- bare Ru(0001) versus amorphous Si3N4 with 4.3 F and 4.3 NH per nm², initial uptake of tricarbonyl(trimethylenemethane)ruthenium after the inhibitor (dimethylamino)trimethylsilane (100 Pa; a full layer wherever it stays), precursor at 10 Pa: transition-state theory on optB88-vdW//r²SCAN+rVV10 (no better than guessing on published processes) (remark: r2SCAN+rVV10 missed its lab check on sticking probabilities; first steps on ideal surfaces, not a film's selectivity; one patch of a glass that a learned potential made; the limits are for a further step that takes 1 s or no time; the slab has a lower form; this approach missed its lab check on selectivity; uptake on Ru(0001) is rough; uptake on fluorinated Si3N4 may be too low) lower limit of log10 of the uptake rate on Ru(0001) over that on fluorinated Si3N4 (250 °C) -1.7, lower limit of log10 of the uptake rate on Ru(0001) over that on fluorinated Si3N4 (350 °C) -1.5, upper limit of log10 of the uptake rate on Ru(0001) over that on fluorinated Si3N4 (250 °C) 0.8, upper limit of log10 of the uptake rate on Ru(0001) over that on fluorinated Si3N4 (350 °C) 1.3